DFT results

Task: estimate the r2SCAN+rVV10 result for DyCrO3 (Pnma).
Answer: crystal elongation from the Wulff construction 1, ECS flatness 1.04, weighted surface energy γ̄ (Wulff shape) 2.05 J m⁻² and formation energy at a particle size of 5 nm -3.133 eV per atom

Task: estimate the r2SCAN+rVV10 result for Tl<sub>2</sub>S (P-3m1).
Answer: formation energy -0.4 eV per atom
In the lab, Tl2S (anti-CdI2 type) shows a formation enthalpy of -97 kJ/mol.